At the HSE06 level, a Hf_As center in alpha-As2Te3 in C2/m (4i lattice site, nearest-neighbour shell of 6 Te atoms, mean separation 2.87 Å) shows a distance between Hf and its nearest neighbor Te in the +1 charge state of 2.84 Å and an off-center displacement of Hf (charge state +1) of 0.23 Å.